First-principles data

Formula	Space group	Case	Theory	Remark	Result
rhombohedral Cr2 Mn1 Ni1 O6	R3	at 300 kelvin	r²SCAN+U	-	50% thermal conductivity accumulation frequency 92 cm-1; 90% thermal conductivity accumulation frequency 195 cm-1
trigonal Bi4 Ca1 Mg5	P-3m1	electrons as charge carriers	r²SCAN + spin-orbit coupling	The undoped crystal's own electrons and holes change the coefficient by 10 μV/K or more up to 10¹⁹ per cm³ at 300 K, up to 10²⁰ at 600 K and up to 10²⁰ at 900 K, and the second set's often at heavier doping and lower temperature too. Those values hang on the gap, and on giving electrons and holes the same relaxation time. r2SCAN usually makes a gap too narrow. HSE06 gives these bands no gap	S at carrier concentration 1e+18 cm⁻³ and T = 600 K -81 uV/K; S at carrier concentration 1e+19 cm⁻³ and T = 600 K -109 uV/K; S at carrier concentration 1e+20 cm⁻³ and T = 600 K -167 uV/K; S at carrier concentration 1e+21 cm⁻³ and T = 600 K -37 uV/K
tetragonal Ag1 Cu2 Nb1 Se4	P-42m	hole carriers	HSE06 + spin-orbit coupling	-	S at carrier concentration 1e+18 cm⁻³ and T = 600 K 627 uV/K; S at carrier concentration 1e+19 cm⁻³ and T = 600 K 430 uV/K; S at carrier concentration 1e+20 cm⁻³ and T = 600 K 242 uV/K; S at carrier concentration 1e+21 cm⁻³ and T = 600 K 94 uV/K
hexagonal K2 Te2	P-62m	-	r²SCAN and r²SCAN+rVV10	-	frequency of the highest polar LO mode 150 cm-1